Calculated properties

1. second intermediate in the aqueous cleavage of the Si-B bond of SiH2(OH)-BH3⁻ (a cluster model of boron-doped silicon) by F⁻ with NH4⁺, 3 further explicit waters, etchant at 1 mol/L, its parts already together, direct path with no adduct; at this point: with the bond whole: ωB97M-V/SMD//B3LYP-D4 Wiberg index of the scissile Si–B bond to the leaving group 0.27, IAO charge on the central Si atom 1.25 e, intrinsic atomic orbital (IAO) charge of the departing boron -0.36 e
2. tetragonal (P42/nmc) ZrO2 with Sc on 6.25% of the cation sites and W on 3.12% of the cation sites, stress-free, one quasi-random Zr29Sc2WO64 cell: r²SCAN (remark: not checked against measurements; the cell is held, and may deform if free) average high-frequency dielectric constant ε∞ 5.06